DFT results

When Si transport along the symmetric Σ13 (510)[001] tilt grain boundary in bcc W is calculated with r2SCAN (remark: this method missed its lab check), the energy of substitutional Si above the most favourable Si configuration there is 0.58 eV, the energy of substitutional Si paired with an W-site vacancy, relative to the lowest-energy Si state there is 1.60 eV and the relative stability of the Si interstitial/interstitialcy (energy above the lowest-energy Si state there) is 0.00 eV.